Simulation summary

According to WC, CsPbInCl6 in P312 has an effective mass of electrons of 1.39 mₑ. According to PBEsol+SOC, CrIr2Ge in Fm-3m has a density of states within about 0.2 eV of the Fermi energy of 0.802 states/eV per atom, a highest spin magnetic moment among all atomic sites of 2.819 μ_B and a highest atom-resolved orbital moment mL in absolute value of 0.100 μ_B. At the rSCAN level, Pt3Te2 in Cmcm (remark: doubtful: it includes the strain energy of another functional's geometry) shows a formation energy of -0.1 eV atom⁻¹. According to r2SCAN, Rb2ZnCl2Br2 in I4/mmm has an effective mass of electrons of 0.48 mₑ. According to MACE-MPA-0 (machine-learned potential), ordered Ti0.125Zr0.875 in Immm has a GH of 27.53 GPa, an E_VRH of 75.01 GPa, a Voigt-Reuss-Hill Poisson ratio ν_VRH of 0.362, a vL (polycrystal) of 4.490 km s⁻¹, a vt (polycrystal) of 2.085 km s⁻¹ and a Debye temperature (elastic) of 247.6 K. At the HSE06+D3 level, C10H8N6 in P21 (at 0.5 GPa) shows an effective mass of electrons of 3.49 mₑ. At the mBEEF level, MgSc2Co in P4/mmm shows a calculated band gap Eg of 0.0 eV. At the PBEsol level, AgNi8In3 in R3m (ε_biax = +0.5% in the (10-10) plane) shows a density of states within about 0.4 eV of the Fermi energy of 1.095 states/eV per atom, a strain energy of 0.376 meV per atom and a mean in-plane stress (negative in compression) of 0.974 GPa.